## tetragonal Sc₃Ir₂Cu (space group P4/mmm), neutral Sc-on-Ir antisite, vs. pure elements, 24 atoms/cell
PBEsol results
defect formation energy: 2.83 eV

## SrCa3Sn4O12 (space group Pm), Al substituting for Sn (site 2 of 2), 1 in 8
DD-r2SCANH results
calculated widest gap near the Fermi level: 2.729 eV
calculated gap between filled and empty levels: 2.556 eV
net spin moment of the cell: 1 μB
largest spin moment on one atom: 0.528 μB

## triclinic GaSeTe (space group P1)
HSEsol results
hole mass (harmonic mean over directions): 0.374 m_e

## trigonal PdNi(11-20) (space group P3m1), 4.0-Å-thick slab
HSE06 results
remark: doubtful: the run may have ended in a false, metastable or unconverged electronic or spin state
density of states within about 0.2 eV of the Fermi level: 0.120 states/eV per atom
spin polarisation near the Fermi level: 43.62 %
largest spin moment on one atom: 1.213 μB

## NbW3 (space group Fm-3m), (110) surface, 6.7 Å film
MS-PBEl results
density of states within about 0.2 eV of the Fermi level: 1.026 states/eV per atom

## rhombohedral Na₃Sn₂F₆Cl (space group R-3c), Bi dopant on a Sn site, 1 in every 4 substituted
TM results
remark: doubtful: the k-mesh, or the interpolation on it, may be too coarse
net spin moment of the cell: 0.500 μB
largest spin moment on one atom: 0.144 μB

## RuCoCu2 (space group P4/mmm), Pd substituting for Ru, 1 in 9
PBEsol results
remark: doubtful
net spin moment of the cell: 17.69 μB

## tetragonal Mo₄Cr (space group I4/m)
r2SCAN+rVV10 results
energy of formation: 0.10 eV per atom